According to PET-OMAD-S+D3(BJ) (machine-learned potential), Zn₂Ga₂S₅ (P3̄m1) has a softest optical mode frequency at q = 0 (negative if unstable) of 30.91 cm^-1.
At the MACE-MPA-0 (machine-learned potential) level, Zr₃IrRh₂Zn₃ (P6̄2m) shows a softest optical mode frequency at q = 0 (negative if unstable) of 85.96 cm^-1.
According to HSE06+D3(BJ), I₈BrCl₃ (P1) has a softest optical mode frequency at q = 0 (negative if unstable) of 13.96 cm^-1.
According to PBEsol, β-Al2TiO5 (Cmcm) (-2.4% uniaxial strain along [010]) has a softest optical mode frequency at q = 0 (negative if unstable) of 177.9 cm^-1, a mean electronic dielectric constant ε∞ of 4.156 and a long-wavelength refractive index n∞ averaged over polarisation directions of 2.038. When unstrained Al2TiO5 (orthorhombic, Cmcm) is measured, the refractive index is 2.04 (at 589 nm, greatest principal value).